First-principles data

With LAK on r2SCAN geometries, we obtain for MgZnO2 in space group Pmc2₁ with 3.12% Sn substitution on the Zn sublattice, 6.6×10²⁰ cm⁻³ (neutral dopants arranged periodically in an ordered alloy, fixed undoped r2SCAN cell, without spin-orbit interaction) (remark: not checked against measurements) a calculated mean energy of the impurity band in the gap (above the valence band edge) of 1.97 eV, a calculated bottom of the impurity band in the gap (above the valence band edge) of 1.84 eV, a calculated top of the impurity band in the gap (above the valence band edge) of 2.00 eV, a filling of the impurity band in the gap of 100 %, a share on Sn of the impurity band in the gap of 29 % and a share on Sn's neighbors of the impurity band in the gap of 53 %. With TASK on r2SCAN geometries, we obtain for SnO2:Te (P42/mnm, 4.17% of the Sn sublattice, [Te] = 1.1×10²¹ cm⁻³) (neutral dopants arranged periodically, fixed undoped r2SCAN cell, without spin-orbit interaction) (remark: not checked against measurements) a calculated mean energy of the impurity band in the gap (above the valence band edge) of 1.70 eV, a calculated bottom of the impurity band in the gap (above the valence band edge) of 1.42 eV, a calculated top of the impurity band in the gap (above the valence band edge) of 1.78 eV, a filling of the impurity band in the gap of 100 %, a share on Te of the impurity band in the gap of 27 % and a share on Te's neighbors of the impurity band in the gap of 53 %. Calculations on heavily O-doped Si3Ge (P-4m2) with 2.08% substitution on the Si sublattice (7.5×10²⁰ cm⁻³) (ordered (non-random) alloy, ordered array of neutral dopants, site adjacent to 2 Si and 2 Ge atoms, undoped-host r2SCAN cell, site point group C2v, SOC off) with TASK on r2SCAN geometries (remark: not checked against measurements; the valence band edge is ill-defined) yield a calculated mean energy of the impurity band in the gap (above the valence band edge) of 0.47 eV, a calculated bottom of the impurity band in the gap (above the valence band edge) of 0.26 eV, a calculated top of the impurity band in the gap (above the valence band edge) of 0.79 eV, a filling of the impurity band in the gap of 0.0 %, a share on O of the impurity band in the gap of 1 % and a share on O's neighbors of the impurity band in the gap of 49 %.